Computed values

VTiGe2Si2 (#22) / PET-OMat-S (machine-learned potential) / lowest zone-centre optic mode frequency (negative when imaginary) 119.8 cm⁻¹